| crystal | system | functional | remark | result |
|---|---|---|---|---|
| the reaction Rh(cyclo[C(CH2)CHCHCHCH])(chd)* → Rh(chd)* + cyclo[C(CH2)CHCHCHCH]* on Rh(100) | chd: 1,3-cyclohexadiene | harmonic transition-state theory on rev-vdW-DF2 | this method missed its lab check on barriers; an adsorbate's ring lies on the surface, and has nearly left its metal | log10 of the forward rate constant in s⁻¹ (200 °C) 10.6; log10 of the forward rate constant in s⁻¹ (300 °C) 10.9; log10 of the forward rate constant in s⁻¹ (400 °C) 11.1 |
| β-Si3N4(0001) surface with 6.0 NH2 groups and 6.0 NH groups per nm² | etch step (*N)2(*NH)SiF + HF(g) + H2O(g) → (*N)2SiF2···*NH2 + H2O(g) (HF adding across the Si-N back bond (to *NH), with H2O as the proton's relay; biaxially strained by -2%), 1.44 nm² cell | transition-state theory on RPBE//r2SCAN+rVV10 | r2SCAN+rVV10 missed its lab check on barriers; other bonds change too | log10 of the rate constant of crossing the barrier in s⁻¹ (from the adsorbed state, 25 °C) -14.6; log10 of the rate constant of crossing the barrier in s⁻¹ (from the adsorbed state, 250 °C) -3.1; log10 of the rate constant of crossing the barrier in s⁻¹ (from the adsorbed state, 600 °C) 3.0 |